atomic Mo adlayer on Si-terminated tetragonal MoSi2(112), 1.24 nm² surface supercell
functional: r2SCAN+rVV10//rev-vdW-DF2
remark: not checked against measurements; the surface itself rearranges; at best metastable in rev-vdW-DF2; lies above a mixture of thinner and denser layers in rev-vdW-DF2; may be far too high, as forms that rebuild the surface were set aside
mean formation energy per adsorbate at 12.9 per nm², against Mo(s): 0.68 eV

acac adlayer on Co/Si-terminated CoSi2(110), 1.21 nm² cell, acac: acetylacetonate
functional: RPBE//rev-vdW-DF2
remark: not checked against measurements; the surface itself rearranges; at best metastable in rev-vdW-DF2; a forced packing, past saturation
adlayer formation energy per adsorbate at 5.8 nm⁻², from CH4(g), H2O(g) and H2(g): 8.09 eV

an adlayer of CHC on Si-terminated PtSi(011) (axes b < a < c), 1.58 nm² cell
functional: r2SCAN+rVV10//rev-vdW-DF2
remark: not checked against measurements
E_f per adsorbate at 0.6 nm⁻² (average, referenced to CH4(g) and H2(g)): 3.74 eV
E_f per adsorbate at 2.5 nm⁻² (average, referenced to CH4(g) and H2(g)): 3.74 eV
E_f per adsorbate at 5.1 nm⁻² (average, referenced to CH4(g) and H2(g)): 3.74 eV
E_f per adsorbate at 6.3 nm⁻² (average, referenced to CH4(g) and H2(g)): 3.97 eV

Ti adatom overlayer on N/Ti-terminated TiN(100), 1.07 nm² surface supercell
functional: optB88-vdW//rev-vdW-DF2
remark: not checked against measurements; the program warned about an electronic state
mean formation energy per adsorbate at 14.9 per nm², against Ti(s): 0.18 eV

NH2 on Mo(110), 1.12 nm² surface supercell
functional: optB88-vdW//rev-vdW-DF2
E_f per adsorbate at 0.9 nm⁻² (average, referenced to NH3(g) and H2(g)): -1.27 eV
E_f per adsorbate at 3.6 nm⁻² (average, referenced to NH3(g) and H2(g)): -1.26 eV
E_f per adsorbate at 5.3 nm⁻² (average, referenced to NH3(g) and H2(g)): -1.26 eV
E_f per adsorbate at 7.1 nm⁻² (average, referenced to NH3(g) and H2(g)): -1.25 eV
E_f per adsorbate at 8.0 nm⁻² (average, referenced to NH3(g) and H2(g)): -1.16 eV
E_f per adsorbate at 8.9 nm⁻² (average, referenced to NH3(g) and H2(g)): -1.08 eV

Si-terminated HfSi(210) (unit cell with b < c < a) with an adsorbed layer of CH3O, 1.07 nm² surface supercell
functional: optB88-vdW//rev-vdW-DF2
remark: not checked against measurements; the surface itself rearranges
adlayer formation energy per adsorbate at 9.4 nm⁻², from CH4(g), H2O(g) and H2(g): -0.03 eV

an adlayer of atomic O on Rh(111), 1.01 nm² cell
functional: rev-vdW-DF2
integral formation energy per adsorbate at 13.9 nm⁻², referred to gaseous O2: -1.53 eV
integral formation energy per adsorbate at 15.9 nm⁻², referred to gaseous O2: -1.40 eV

adsorption layer of (CH3)3CN on the (10-11) facet of epsilon-phase TaN with nitrogen termination, 1.96 nm² surface supercell
functional: optB88-vdW//rev-vdW-DF2
remark: not checked against measurements; a forced packing, past saturation
adlayer formation energy per adsorbate at 4.1 nm⁻², from CH4(g), NH3(g) and H2(g): 1.34 eV

adlayer of Cp on Si-terminated TiSi(210) (axes b < c < a), 1.95 nm² surface supercell
functional: rev-vdW-DF2
remark: not checked against measurements
E_f per adsorbate at 0.5 nm⁻² (average, referenced to CH4(g) and H2(g)): 4.59 eV
E_f per adsorbate at 1.0 nm⁻² (average, referenced to CH4(g) and H2(g)): 4.59 eV
E_f per adsorbate at 1.5 nm⁻² (average, referenced to CH4(g) and H2(g)): 4.61 eV
E_f per adsorbate at 2.1 nm⁻² (average, referenced to CH4(g) and H2(g)): 4.63 eV
E_f per adsorbate at 2.6 nm⁻² (average, referenced to CH4(g) and H2(g)): 4.77 eV

an adlayer of atomic Cl on Ni-terminated δ-Ni2Si(100) (axes b < a < c), 1.05 nm² cell
functional: optB88-vdW//rev-vdW-DF2
remark: not checked against measurements; the surface itself rearranges; a forced packing, past saturation
integral formation energy per adsorbate at 13.4 nm⁻², referred to gaseous Cl2: -0.97 eV

an adlayer of atomic I on Hf/N-terminated HfN(100), 1.03 nm² cell
functional: r2SCAN+rVV10//rev-vdW-DF2
remark: not checked against measurements; the program warned about an electronic state
integral formation energy per adsorbate at 1.0 nm⁻², referred to gaseous I2: -3.01 eV
integral formation energy per adsorbate at 1.9 nm⁻², referred to gaseous I2: -2.91 eV
integral formation energy per adsorbate at 2.9 nm⁻², referred to gaseous I2: -2.83 eV
integral formation energy per adsorbate at 3.9 nm⁻², referred to gaseous I2: -2.78 eV
integral formation energy per adsorbate at 4.9 nm⁻², referred to gaseous I2: -2.76 eV
integral formation energy per adsorbate at 5.8 nm⁻², referred to gaseous I2: -2.59 eV

Al(CH3) adlayer on Al-terminated Al3Ta(110), 1.4 nm² surface supercell
functional: rev-vdW-DF2
remark: not checked against measurements; lies above a mixture of thinner and denser layers in rev-vdW-DF2
average formation energy per adsorbate with respect to solid Al, CH4 gas and H2 gas, 2.9 adsorbates/nm²: 0.33 eV
average formation energy per adsorbate with respect to solid Al, CH4 gas and H2 gas, 4.3 adsorbates/nm²: 0.23 eV